Computed values

* ordered Sc0.75Al0.25N [Cmc2_1]: r²SCAN net spin moment 0.00 μ_B/atom